## monoclinic Se2S (space group No. 14), temperature: 300
r²SCAN+rVV10 results
lattice thermal conductivity in its best direction at 300 K by the Boltzmann equation in r2SCAN: 2.90 W/(m K)
mean lattice thermal conductivity with one isotope of each element at 300 K by the Boltzmann equation in r2SCAN: 1.26 W/(m K)
share of the heat-carrying phonons' scattering that is by four-phonon collisions at 300 K by the Boltzmann equation in r2SCAN: 23.1 %
free path beyond which half of the heat is carried at 300 K by the Boltzmann equation in r2SCAN: 7.3 nm
lattice thermal conductivity along a at 300 K by the Boltzmann equation in r2SCAN: 2.90 W/(m K)
lattice thermal conductivity along b at 300 K by the Boltzmann equation in r2SCAN: 0.44 W/(m K)

## tetragonal BeSeO4 (space group No. 82)
HSE06 results
computed least direct gap: 6.91 eV
computed band gap with spin-orbit coupling: 6.56 eV

## monoclinic BaMnFeF7 (space group No. 14)
r²SCAN+U results
largest atomic moment: 4.20 μB
magnetisation: 0.00 T
lead of parallel spins over the best other order: -54 meV per magnetic atom

## MgFe2PdO6 (space group R3)
r²SCAN+U results
formation energy: -1.62 eV/atom

## tetragonal TcAlGe (space group No. 129)
r2SCAN results
magnetic moment: 0.00 μB/atom

## cubic Y3AlB (space group No. 221)
r2SCAN results
formation energy: -0.23 eV/atom

## cubic LiGa2Al3O8 (space group No. 212)
r2SCAN results
volume: 9.2 Å³/atom

## LiSr2Ge3 (space group Fddd)
r²SCAN+rVV10, from the Fermi surface results
mean plasma frequency: 0.81 eV